Calculations on Al2Sn(BO3)2F2 (I41/amd) with r²SCAN yield an E_hull of 0.0 meV atom⁻¹, a cohesion energy of 6.09 eV atom⁻¹, a mass per unit volume of 3.01 g/cm3 and a spin-orbit-corrected formation energy per atom of -2.887 eV atom⁻¹.